{"compound": "gas-phase electron-impact dissociative ionization CrH + e⁻ → Cr⁺ + H + 2e⁻", "method": "CCSD(T)//ωB97X-D3(BJ)", "remark": "not checked against measurements", "thermochemical threshold energy at 0 K [eV]": 9.00}
{"compound": "dissociative electron attachment to gas-phase SiFClBr2 yielding Br⁻ and SiFClBr", "method": "PBE0-D3(BJ)//ωB97X-D3(BJ)", "remark": "not checked against measurements", "thermochemical threshold energy at 0 K [eV]": 0.64}
{"compound": "the gas-phase ion-pair formation e⁻ + MnMe2 → MnMe⁺ + CH3⁻ + e⁻", "method": "PBE0-D3(BJ)//ωB97X-D3(BJ)", "remark": "not checked against measurements", "thermochemical threshold energy at 0 K [eV]": 9.32}
{"compound": "gas-phase ion-pair formation e⁻ + SiMe2F(NHSiMe3) → SiMe2(NHSiMe3)⁺ + F⁻ + e⁻", "method": "ωB97M-V//ωB97X-D3(BJ)", "remark": "not checked against measurements", "thermochemical threshold energy at 0 K [eV]": 8.96}
{"compound": "the gas-phase ion-pair formation e⁻ + CdI2 → CdI⁺ + I⁻ + e⁻", "method": "r2SCAN-D4//ωB97X-D3(BJ)", "remark": "not checked against measurements", "thermochemical threshold energy at 0 K [eV]": 8.07}
{"compound": "the gas-phase ion-pair formation e⁻ + AlF2I → AlFI⁺ + F⁻ + e⁻", "method": "ωB97M-V//ωB97X-D3(BJ)", "remark": "not checked against measurements", "thermochemical threshold energy at 0 K [eV]": 10.92}
{"compound": "gas-phase dissociative attachment (e + B(CF3)Cl2 → CF3⁻ + BCl2)", "method": "ωB97M-V//ωB97X-D3(BJ)", "remark": "not checked against measurements", "thermochemical threshold energy at 0 K [eV]": 2.58}
{"compound": "gas-phase ion-pair formation e⁻ + Hf(NMe2)3(OMe) → Hf(NMe2)2(OMe)⁺ + NMe2⁻ + e⁻", "method": "B2GP-PLYP-D3(BJ)//ωB97X-D3(BJ)", "remark": "not checked against measurements", "thermochemical threshold energy at 0 K [eV]": 9.08}
{"compound": "the gas-phase ion-pair formation e⁻ + Mo(CO)3 → Mo(CO)2⁻ + CO⁺ + e⁻", "method": "ωB97M-V//ωB97X-D3(BJ)", "remark": "not checked against measurements; unsure, as CCSD(T) disagrees", "thermochemical threshold energy at 0 K [eV]": 15.49}
{"compound": "gas-phase dissociative electron attachment e⁻ + Mo(vinyl)F5 → MoF5 + C2H3⁻", "method": "B2GP-PLYP-D3(BJ)//ωB97X-D3(BJ)", "remark": "not checked against measurements", "thermochemical threshold energy at 0 K [eV]": 0.88}
{"compound": "gas-phase dissociative electron attachment e⁻ + Se(NH2)(NEtMe) → Se(NH2)⁻ + NEtMe", "method": "PBE0-D3(BJ)//ωB97X-D3(BJ)", "remark": "not checked against measurements", "thermochemical threshold energy at 0 K [eV]": 0.57}
{"compound": "electron-attachment-induced fragmentation of vapor-phase TiClBr3 into TiClBr2⁻ and neutral Br", "method": "CCSD(T)//ωB97X-D3(BJ)", "remark": "not checked against measurements; some of this molecule's thresholds have a large triples correction", "thermochemical threshold energy at 0 K [eV]": 1.20}
{"compound": "gas-phase dissociative ionization e⁻ + TeCl(NMe2) → TeCl + NMe2⁺ + 2 e⁻", "method": "r2SCAN-D4//ωB97X-D3(BJ)", "remark": "not checked against measurements; a ground state's spin is unsure; the ion is taken intact, though it has a lower isomer", "thermochemical threshold energy at 0 K [eV]": 10.40}
{"compound": "gas-phase dissociative ionization e⁻ + Cu(OMe) → Cu + OCH3⁺ (rearranged) + 2 e⁻", "method": "r2SCAN-D4//ωB97X-D3(BJ)", "remark": "not checked against measurements", "thermochemical threshold energy at 0 K [eV]": 9.89}
{"compound": "gas-phase dissociative ionization e⁻ + Hf(OtBu)2 → Hf(OtBu) + OtBu⁺ (rearranged) + 2 e⁻", "method": "B2GP-PLYP-D3(BJ)//ωB97X-D3(BJ)", "remark": "not checked against measurements", "thermochemical threshold energy at 0 K [eV]": 11.31}
{"compound": "ionizing collision of an electron with a free CrO2Cl(NH2) molecule producing CrOCl(NH2) + O⁺ + 2e", "method": "B2GP-PLYP-D3(BJ)//ωB97X-D3(BJ)", "remark": "not checked against measurements; the double hybrid and the other functionals disagree; spin-contaminated", "thermochemical threshold energy at 0 K [eV]": 19.80}
{"compound": "gas-phase dissociative electron attachment e⁻ + InH(NEtMe) → In(NEtMe)⁻ + H", "method": "CCSD(T)//ωB97X-D3(BJ)", "remark": "not checked against measurements", "thermochemical threshold energy at 0 K [eV]": 0.90}
{"compound": "the gas-phase dissociative ionization e⁻ + Ru(CO)3(PMe3) → Ru(CO)3 + PMe3⁺ + 2 e⁻", "method": "B2GP-PLYP-D3(BJ)//ωB97X-D3(BJ)", "remark": "not checked against measurements", "thermochemical threshold energy at 0 K [eV]": 10.11}
{"compound": "the gas-phase ion-pair formation e⁻ + Zn(allyl) → Zn⁺ + allyl⁻ + e⁻", "method": "ωB97M-V//ωB97X-D3(BJ)", "remark": "not checked against measurements", "thermochemical threshold energy at 0 K [eV]": 8.98}
{"compound": "the gas-phase dissociative electron attachment e⁻ + HfCl2(OEt) → HfCl(OEt) + Cl⁻", "method": "r2SCAN-D4//ωB97X-D3(BJ)", "remark": "not checked against measurements; the spin-orbit correction may lower a closed shell slightly too much", "thermochemical threshold energy at 0 K [eV]": 1.86}
{"compound": "ionizing collision of an electron with a free AlI3 molecule producing AlI2 + I⁺ + 2e", "method": "CCSD(T)//ωB97X-D3(BJ)", "remark": "not checked against measurements", "thermochemical threshold energy at 0 K [eV]": 13.56}
{"compound": "gas-phase ion-pair formation e⁻ + SnH2(NCMe) → SnH(NCMe)⁺ + H⁻ + e⁻", "system": "NCMe: acetonitrile", "method": "CCSD(T)//ωB97X-D3(BJ)", "remark": "not checked against measurements", "thermochemical threshold energy at 0 K [eV]": 7.86}
{"compound": "dissociative electron attachment to gas-phase SiHFClBr yielding Br⁻ and SiHFCl", "method": "B2GP-PLYP-D3(BJ)//ωB97X-D3(BJ)", "remark": "not checked against measurements", "thermochemical threshold energy at 0 K [eV]": 0.81}
{"compound": "the gas-phase ion-pair formation e⁻ + Cr(CO)5 → Cr(CO)4⁻ + CO⁺ + e⁻", "method": "ωB97M-V//ωB97X-D3(BJ)", "remark": "not checked against measurements", "thermochemical threshold energy at 0 K [eV]": 14.24}
{"compound": "gas-phase electron–SiCl2Br2 collision process yielding the SiClBr2⁺ fragment ion, a neutral Cl atom and 2 free electrons", "method": "CCSD(T)//ωB97X-D3(BJ)", "remark": "not checked against measurements", "thermochemical threshold energy at 0 K [eV]": 12.21}
{"compound": "the gas-phase dissociative electron attachment e⁻ + ZrF2(NMe2)2 → ZrF(NMe2)2 + F⁻", "method": "ωB97M-V//ωB97X-D3(BJ)", "remark": "not checked against measurements", "thermochemical threshold energy at 0 K [eV]": 3.40}
{"compound": "gas-phase dissociative electron attachment e⁻ + C6H5F → Ph + F⁻", "system": "parent molecule: fluorobenzene", "method": "ωB97M-V//ωB97X-D3(BJ)", "remark": "not checked against measurements", "thermochemical threshold energy at 0 K [eV]": 2.18}
{"compound": "dissociative electron attachment to gas-phase WF2Cl yielding F⁻ and WFCl", "method": "B2GP-PLYP-D3(BJ)//ωB97X-D3(BJ)", "remark": "not checked against measurements; a ground state's spin is unsure", "thermochemical threshold energy at 0 K [eV]": 2.11}
{"compound": "formation of the SiHI⁺/I⁻ ion pair in electron collisions with free SiHI2 molecules", "method": "r2SCAN-D4//ωB97X-D3(BJ)", "remark": "not checked against measurements", "thermochemical threshold energy at 0 K [eV]": 7.75}
{"compound": "the gas-phase dissociative ionization e⁻ + La(NH2) → La + NH2⁺ + 2 e⁻", "method": "PBE0-D3(BJ)//ωB97X-D3(BJ)", "remark": "not checked against measurements; an atom's spin-orbit lowering may be too small", "thermochemical threshold energy at 0 K [eV]": 15.03}
{"compound": "ionizing collision of an electron with a free Zr(SiH3)Cl3 molecule producing Zr(SiH3)Cl2 + Cl⁺ + 2e", "method": "B2GP-PLYP-D3(BJ)//ωB97X-D3(BJ)", "remark": "not checked against measurements", "thermochemical threshold energy at 0 K [eV]": 18.08}
{"compound": "gas-phase ion-pair formation e⁻ + Ta(NEtMe)3 → Ta(NEtMe)2⁺ (rearranged) + NEtMe⁻ + e⁻", "method": "ωB97M-V//ωB97X-D3(BJ)", "remark": "not checked against measurements; a ground state's spin is unsure", "thermochemical threshold energy at 0 K [eV]": 8.62}